{"compound": "S on a Ni site at the Σ5 (310)[001] symmetric tilt grain boundary of CaF2-type NiSi₂", "system": "replacing nickel 0.2 Å from the grain-boundary plane, one solute atom for every 0.92 nm²", "method": "r2SCAN meta-GGA", "remark": "not checked against measurements", "segregation energy from a substitutional site in bulk NiSi2 (negative if bound) [eV]": -2.43}